Compound & Space group & Case & measured & Theory & Result \\
\hline
Fe1 Hf1 Zr1 & C2/m, #12 & - & - & r²SCAN & net magnetic moment 0.00 μB per atom \\
Cl2 Dy1 Gd1 S2 & Pmm2, #25 & - & - & r2SCAN+rVV10 & volume 26.7 Å³ per atom \\
Eu1 In2 Ni1 & Cmcm, #63 & - & - & r²SCAN & nearest neighbours (Ni–In) 2.67 Å; nearest neighbours (Eu–Ni) 2.94 Å \\
C11H16Cl3N3OV & P21 & - & - & r2SCAN+rVV10 & net magnetic moment 0.03 μB per atom \\
Ag3 Ba2 Sb5 & C2/c, #15 & - & - & r2SCAN+rVV10 & plasma frequency 2.82 eV; rms Fermi velocity 4.80 ×10⁵ m/s; resistivity times mean free path 32.7 ×10⁻¹⁶ Ω m²; lowest plasma frequency 1.76 eV; highest plasma frequency 4.15 eV; resistivity times mean free path along best axis 16.8 ×10⁻¹⁶ Ω m² \\
La1 Mg1 Zr2 & P4mm, #99 & - & - & r²SCAN & plasma frequency 3.16 eV; rms Fermi velocity 2.91 ×10⁵ m/s; resistivity times mean free path 16.2 ×10⁻¹⁶ Ω m²; lowest plasma frequency 2.47 eV; highest plasma frequency 3.46 eV; resistivity times mean free path along best axis 13.4 ×10⁻¹⁶ Ω m² \\
Fr2 O7 Sr1 Ta2 & I4/mmm, #139 & - & - & r²SCAN & mean Bader charge (Fr) 0.86 e; mean Bader charge (Sr) 1.65 e; mean Bader charge (Ta) 3.00 e; mean Bader charge (O) -1.34 e \\
Br1 H2 O2 Sm1 & P2₁/m, #11 & - & - & r2SCAN+rVV10 & electron mass (at 4° from [101]) 0.55 m_e; electron mass (along b) 1.1 m_e; electron mass (at 12° from [10−1]) 1.7 m_e \\
SrCo₂(HAsO₄)(AsO₄)(OH)·H₂O & P2₁/c, #14 & - & - & r2SCAN+U & nearest neighbours (H–O) 0.96 Å; nearest neighbours (As–O) 1.67 Å; nearest neighbours (Co–O) 2.01 Å; nearest neighbours (Sr–O) 2.48 Å \\
Ba4 Ga1 Nb1 O8 & P2₁/c, #14 & - & - & r²SCAN & volume 16.8 Å³ per atom \\
Sr5 Zn4 & C2/m, #12 & - & - & r²SCAN & electrons per atom (filled shells, Zn 3d) 10; band centre from the Fermi level (filled shells, Zn 3d) -7.33 eV \\
Nb3V2Ru & Cmmm & 99Ru Mössbauer spectrum & - & r²SCAN & isomer shift against Ru metal (Ru) 0.14 mm/s; quadrupole coupling (Ru) 0.45 mm/s; field gradient Vzz (Ru) 5.78 ×10²¹ V/m²; field gradient's asymmetry (Ru) 0.04 \\
Al1 Ca1 & Cmcm, #63 & - & - & r²SCAN & quadrupole coupling size (Al) 9.27 MHz; highest NQR line (Al) 2.78 MHz \\
SrCu6Sb2 & P4/mmm & - & - & r²SCAN & wavelength (dip in reflectance) 420 nm; reflectance (dip in reflectance) 38 % \\
Ge3 N4 Sr8 & Cc, #9 & - & - & r2SCAN+rVV10 & distance to the next valence band 0.01 eV \\
B1 Mg1 O3 Rb1 & P2₁3, #198 & - & - & r2SCAN shifted to the HSE06 gap & refractive index at long wavelengths 1.57; electronic permittivity 2.47; refractive index at 589 nm 1.58; Abbe number 72; onset of direct absorption at 1 per μm 6.94 eV; calculated onset above band gap 0.75 eV \\
Cu1 F1 O2 & Pmn2₁, #31 & - & - & r²SCAN & mean electron effective mass 1.20 electron masses \\
Mn1 S4 Ta1 & C2/m, #12 & - & - & r2SCAN+rVV10 & states at the Fermi level 0.29 per eV per atom \\
C1 F1 Gd1 O3 & P-62m, #189 & - & - & r²SCAN & magnetisation 1.21 T \\
Ag1 In14 Mg1 & P4/mmm, #123 & - & - & r²SCAN & permittivity at 633 nm (ε1) -42; permittivity at 633 nm (ε2) 15 \\
Mg(NO₃)₂·6H₂O & P2₁/c, #14 & - & formation enthalpy = -2613.3 kJ/mol for Mg(NO3)2(H2O)6 (298 K) & r2SCAN+rVV10 & formation energy -1.06 eV per atom \\
La2CoN3 & Immm & - & - & r²SCAN & site moments (Co) 1.53 μB \\
Ge1 P1 Te1 & Pnna, #52 & - & - & r2SCAN+rVV10 & field gradient Vzz (P) -7.40 ×10²¹ V/m²; field gradient's asymmetry (P) 0.38; field gradient Vzz (Te) -57.5 ×10²¹ V/m²; field gradient's asymmetry (Te) 0.21 \\
B1 Cu1 Ni2 & C2/m, #12 & - & - & r²SCAN & elastic constant (C46) -15.3 GPa \\